First-principles data

According to r2SCAN+D3(BJ)-ATM, Ca3Ga2O6 [I4/mmm] has a m_h* (harmonic average over directions) of 1.070 m₀.
According to DFT-LDA, BaPO3 [Fm-3m] has a m_h* (harmonic average over directions) of 0.778 m₀.
According to GGA-PBEsol, ordered Cd0.5Mg0.5Se0.5Te0.5 [I212121] has a m_h* (harmonic average over directions) of 0.306 m₀, a Voigt–Reuss–Hill shear modulus of 13.69 GPa, a Young's modulus (Voigt–Reuss–Hill average) of 37.13 GPa, a Poisson's ratio from the Hill-averaged bulk and shear moduli of 0.357 and a v_L (polycrystal) of 3.613 km s⁻¹.
According to r²SCAN, K3Tl2InI6 [Cm] has a m_h* (harmonic average over directions) of 1.578 m₀, a maximum phonon frequency at Γ (simulation cell) of 110.8 cm^-1 and an E_mix (ref. KTlI2 and KInI2, both R3m) of -0.016 meV/atom.
At the DFT-LDA level, K2PbHgCl6 [R3] shows a m_h* (harmonic average over directions) of 0.737 m₀.
According to GGA-PBEsol, Ca4AsSe2Cl [I4/mmm] (remark: doubtful) has a m_h* (harmonic average over directions) of 0.508 m₀.
According to r2SCAN+D4, Li2CuAs [F-43m] has a m_h* (harmonic average over directions) of 0.185 m₀.
According to GGA-PBEsol, LiCaBO3 [P-1] (remark: doubtful) has a m_h* (harmonic average over directions) of 3.393 m₀.